Calculated properties

According to SG4, As₃SbSn₂Zn₂ (C2) (biaxially strained by -0.8% in the (001) plane) has an atomic volume of 26.1 Å^3/atom.